Computed values

r²SCANh predicts that wurtzite-stannite copper zinc silicon selenide (biaxially strained by +2% in the (010) plane, cell otherwise fixed) has a theoretical smallest direct gap of 1.424 eV. Measurements on unstrained Cu2ZnSiSe4 (wurtz-stannite, Pmn21) find a smallest direct gap of 2.35 eV (300 K).
GGA-PBEsol gives L12 TaCo3 [Pm-3m] (+2.25% shear strain between [001] and [110]) a density of states within about 0.2 eV of the Fermi level of 0.996 states/eV per atom, a mean Fermi velocity of 2.518 10⁵ m/s, an energy relative to the unstrained cell of 3.474 meV/atom and a shear stress of 4.264 GPa.
PBEsol+DMFT predicts that ScHfIrCo [F4̄3m] has a theoretical band gap of 0.00 eV.
GGA-PBEsol gives ReMoPAs₃ [Cm] a density of states within about 0.2 eV of the Fermi level of 0.452 states/eV per atom.